| crystal | system | theory | remark | z<sub>max</sub>(molecules) − z<sub>max</sub>(uncoated surface), excluding H atoms [angstrom] |
|---|---|---|---|---|
| pristine (111) facet of Cu | ordered monolayer of the phosphonic acid C10H6F17O3P (R-PO(OH)2 → RPO3H* + ½ H2, R = 1H,1H,2H,2H-perfluorodecyl), 3.64 × 10¹⁴ molecules/cm², 2 per cell | rev-vdW-DF2 | this kind of calculation missed its lab check | 15.6 |